First-principles data

According to r2SCAN+rVV10, orthorhombic lanthanum tin telluride (La3SnTe2) (space group Immm, #71) has a Fermi-level density of states of 0.37 per eV per atom.

At the r²SCAN level, rhombohedral Mg4Pt2Zn intermetallic (space group R-3m, #166) shows a Fermi-level density of states of 0.35 per eV per atom.

At the r²SCAN level, Ti4IrGa (space group C2/m) shows a Fermi-level density of states of 0.65 per eV per atom.

At the r²SCAN level, orthorhombic Sc4In3Sn intermetallic (space group Pmma, #51) shows a Fermi-level density of states of 0.63 per eV per atom.

At the r²SCAN level, Sc2RuSn2 (space group C2/m) shows a Fermi-level density of states of 0.45 per eV per atom.

According to r²SCAN, Ni3InSnSe2 (space group R-3m) has a Fermi-level density of states of 0.49 per eV per atom.

At the r²SCAN level, tetragonal TaNb6W intermetallic (space group P4/mmm, #123) shows a Fermi-level density of states of 1.20 per eV per atom.

At the r²SCAN level, ScTaRu2 (space group Pmma) shows a Fermi-level density of states of 0.22 per eV per atom.

According to r²SCAN, tetragonal CaHfZrIr2 intermetallic (space group I-4m2, #119) has a Fermi-level density of states of 0.68 per eV per atom.

According to r²SCAN, YFe6In6 (space group Immm) has a Fermi-level density of states of 0.59 per eV per atom.

At the r²SCAN level, tetragonal lanthanum cobalt ruthenium silicide (La4Co3RuSi4) (space group P-4m2, #115) shows a Fermi-level density of states of 0.36 per eV per atom.

At the r²SCAN level, CaPt2ZnAl (space group I-4m2) shows a Fermi-level density of states of 0.35 per eV per atom.

At the r²SCAN level, CaLaCu2 (space group Amm2) shows a Fermi-level density of states of 0.78 per eV per atom.

At the r²SCAN level, SrNi5Sn3 (space group Cmcm) shows a Fermi-level density of states of 0.56 per eV per atom.

According to r²SCAN, tetragonal Y2AgGa9 intermetallic (space group P4/mmm, #123) has a Fermi-level density of states of 0.26 per eV per atom.

At the r²SCAN level, delta-YH2 shows a Fermi-level density of states of 0.22 per eV per atom.

According to r2SCAN+rVV10, monoclinic cobalt gold telluride (CoAuTe4) (space group C2/m, #12) has a Fermi-level density of states of 0.35 per eV per atom.

At the r²SCAN level, Ca4Pt2Ag (space group R-3m) shows a Fermi-level density of states of 0.37 per eV per atom.

According to r²SCAN, tetragonal calcium iridium boride (CaIr4B4) (space group P42/n, #86) has a Fermi-level density of states of 0.51 per eV per atom.

At the r²SCAN level, tetragonal Sc5ZrCo4 intermetallic (space group P4/mmm, #123) shows a Fermi-level density of states of 0.49 per eV per atom.

According to r²SCAN, tetragonal tin molybdenum oxide (SnMoO4) (space group I41md, #109) has a Fermi-level density of states of 0.12 per eV per atom.

According to r²SCAN, ZrAgAuZn (space group F-43m) has a Fermi-level density of states of 0.39 per eV per atom.

At the r²SCAN level, orthorhombic Ag2AuZn2 intermetallic (space group Immm, #71) shows a Fermi-level density of states of 0.25 per eV per atom.

According to r²SCAN, orthorhombic Ba3Zn4 intermetallic (space group Cmcm, #63) has a Fermi-level density of states of 0.70 per eV per atom.

At the r²SCAN level, hexagonal Zr2Ir3Al intermetallic (space group P63/mmc, #194) shows a Fermi-level density of states of 0.68 per eV per atom.

At the r²SCAN level, HfInH (space group P-6m2) shows a Fermi-level density of states of 0.26 per eV per atom.

At the r²SCAN level, tetragonal TaMoPt2 intermetallic (space group P4/mmm, #123) shows a Fermi-level density of states of 0.88 per eV per atom.

At the r²SCAN level, Mg3In7 (space group C2/m) shows a Fermi-level density of states of 0.37 per eV per atom.

According to r²SCAN, monoclinic lanthanum copper germanide (La3Cu4Ge2) (space group C2/m, #12) has a Fermi-level density of states of 0.33 per eV per atom.

At the r²SCAN level, orthorhombic Fe3NiRh2 intermetallic (space group Cmmm, #65) shows a Fermi-level density of states of 0.82 per eV per atom.

According to r²SCAN, tetragonal Ca4Rh intermetallic (space group I41/amd, #141) has a Fermi-level density of states of 0.54 per eV per atom.

According to r²SCAN, Ba2PtSn2 (space group C2/m) has a Fermi-level density of states of 0.51 per eV per atom.